{"formula": "tetragonal Cu2ZnSnSe4 (CZTSe)", "sg": "I-42m, no. 121", "case": "Cu-site vanadium, 1 in every 8 substituted", "xc": "DFT (PBEsol)", "substitution energy [eV]": 0.7}
{"formula": "orthorhombic SrLaCuTe3", "sg": "Cmcm, no. 63", "case": "Cu-site Zn (ZnCu), 1 in every 6 substituted", "xc": "PET-OMat-S+D3(BJ) (machine-learned potential)", "substitution energy [eV]": 0.0}